We ran ωB97M-V/SMD//B3LYP-D4 with no outer waters on aqueous [Pd(OH)4(H2O)2] (octahedral, singlet) and found that its Pd partial atomic charge (IAO) is 1.65 e, its IAO group charge averaged over the hydroxide ligands is -0.50 e, its mean q_IAO per H₂O ligand is 0.17 e and its net atomic charge of the most positive H from IAO population analysis is 0.445 e.